Relaxed structures from a DFT study of these cases:
- Sn in place of one Si atom 0.4 Å below the Sc-terminated ScSi(010) surface; axes c < a < b
- Sn in place of one Si atom 2.1 Å below the Sc-terminated ScSi(010) surface; axes c < a < b
- Sn in place of one Si atom 5.4 Å below the Sc-terminated ScSi(010) surface; axes c < a < b

They can include metastable forms, forms that only their symmetry keeps from distorting, and reference structures, such as a clean host or a free molecule. Many lattices were held, and may come from another functional. Learned potentials proposed many of the starting structures, and made any amorphous part.

A slab (24 Sc, 23 Si and 1 Sn atoms), relaxed in rev-vdW-DF2 with the first 16 atoms held:
48
Lattice="7.9506 0 0 -3.9753 7.3165 0 0 0 26.1" pbc="T T F"
Sc 1.988 2.744 5.5
Sc 5.963 2.744 5.5
Sc -1.988 6.402 5.5
Sc 1.988 6.402 5.5
Si 0 0.915 6.062
Si 3.975 0.915 6.062
Si 0 4.573 6.062
Si 3.975 4.573 6.062
Si 0 2.744 7.682
Si 3.975 2.744 7.682
Si 0 6.402 7.682
Si 3.975 6.402 7.682
Sc 1.988 0.915 8.244
Sc 5.963 0.915 8.244
Sc -1.988 4.573 8.244
Sc 1.988 4.573 8.244
Sc -0.001 2.745 10.428
Sc 3.974 2.744 10.428
Sc -0.001 6.403 10.428
Sc 3.974 6.403 10.429
Si 1.985 0.914 10.998
Si 5.963 0.914 10.998
Si -1.99 4.575 10.998
Si 1.987 4.575 10.998
Si 1.986 2.745 12.602
Si 5.961 2.745 12.602
Si -1.99 6.403 12.615
Si 1.987 6.403 12.615
Sc -0.002 0.913 13.184
Sc 3.973 0.909 13.168
Sc -0.002 4.58 13.169
Sc 3.973 4.576 13.183
Sc 1.985 2.744 15.356
Sc 5.96 2.744 15.356
Sc -2 6.403 15.391
Sc 1.994 6.402 15.391
Si -0.003 0.911 15.928
Si 3.972 0.915 15.903
Si -0.003 4.573 15.903
Si 3.972 4.578 15.927
Si -0.003 2.702 17.56
Si 3.973 2.786 17.558
Si -0.003 6.403 17.567
Sc 2.085 0.986 18.014
Sc 5.861 0.986 18.014
Sc -1.891 4.502 18.014
Sc 1.885 4.502 18.014
Sn 3.973 6.402 18.121

A slab (24 Sc, 23 Si and 1 Sn atoms), relaxed in rev-vdW-DF2 with the first 16 atoms held:
48
Lattice="7.9506 0 0 -3.9753 7.3165 0 0 0 26.1" pbc="T T F"
Sc 1.988 2.744 5.5
Sc 5.963 2.744 5.5
Sc -1.988 6.402 5.5
Sc 1.988 6.402 5.5
Si 0 0.915 6.062
Si 3.975 0.915 6.062
Si 0 4.573 6.062
Si 3.975 4.573 6.062
Si 0 2.744 7.682
Si 3.975 2.744 7.682
Si 0 6.402 7.682
Si 3.975 6.402 7.682
Sc 1.988 0.915 8.244
Sc 5.963 0.915 8.244
Sc -1.988 4.573 8.244
Sc 1.988 4.573 8.244
Sc -0.002 2.734 10.427
Sc 3.974 2.742 10.427
Sc -0.002 6.411 10.427
Sc 3.974 6.403 10.427
Si 1.986 0.914 11.003
Si 5.962 0.914 11.003
Si -1.974 4.572 10.995
Si 1.97 4.572 10.995
Si 1.975 2.741 12.615
Si 5.972 2.741 12.616
Si -1.979 6.404 12.616
Si 1.975 6.403 12.615
Sc 3.973 4.572 13.059
Sc -0.002 0.898 13.206
Sc 3.973 0.929 13.207
Sc -0.002 4.572 13.189
Sc 1.899 2.668 15.389
Sc 6.045 2.668 15.389
Sc -1.907 6.472 15.39
Sc 1.9 6.472 15.389
Sn 3.972 4.569 15.856
Si -0.003 0.851 15.999
Si 3.972 0.971 16.002
Si -0.003 4.571 15.955
Si -0.004 2.736 17.628
Si -0.004 6.404 17.63
Si 3.971 2.704 17.804
Si 3.971 6.438 17.804
Sc 1.984 0.912 18.075
Sc 5.959 0.912 18.075
Sc -1.96 4.571 18.071
Sc 1.952 4.571 18.071

A slab (24 Sc, 23 Si and 1 Sn atoms), relaxed in rev-vdW-DF2 with the first 16 atoms held:
48
Lattice="7.9506 0 0 -3.9753 7.3165 0 0 0 26.1" pbc="T T F"
Sc 1.988 2.744 5.5
Sc 5.963 2.744 5.5
Sc -1.988 6.402 5.5
Sc 1.988 6.402 5.5
Si 0 0.915 6.062
Si 3.975 0.915 6.062
Si 0 4.573 6.062
Si 3.975 4.573 6.062
Si 0 2.744 7.682
Si 3.975 2.744 7.682
Si 0 6.402 7.682
Si 3.975 6.402 7.682
Sc 1.988 0.915 8.244
Sc 5.963 0.915 8.244
Sc -1.988 4.573 8.244
Sc 1.988 4.573 8.244
Sc -0.012 2.744 10.434
Sc 3.984 2.744 10.434
Sc -0.002 6.402 10.433
Sc 3.973 6.402 10.433
Si 1.986 0.869 10.944
Si 1.986 4.619 10.944
Si 5.961 0.915 11.029
Si -1.99 4.573 11.029
Si 5.961 2.744 12.647
Si -1.99 6.441 12.618
Si 1.985 6.363 12.618
Sn 1.986 2.744 12.776
Sc -0.08 0.847 13.242
Sc 4.052 0.847 13.242
Sc -0.08 4.641 13.242
Sc 4.051 4.642 13.241
Sc 5.96 2.745 15.441
Sc -1.991 6.414 15.429
Sc 1.984 6.394 15.429
Sc 1.984 2.745 15.578
Si -0.012 0.915 16
Si 3.981 0.915 16
Si -0.012 4.576 16
Si 3.981 4.576 16
Si -0.017 2.746 17.693
Si 3.987 2.746 17.692
Si -0.003 6.404 17.68
Si 3.972 6.404 17.68
Sc 1.984 0.913 18.085
Sc 5.96 0.908 18.083
Sc -1.991 4.583 18.083
Sc 1.985 4.578 18.085
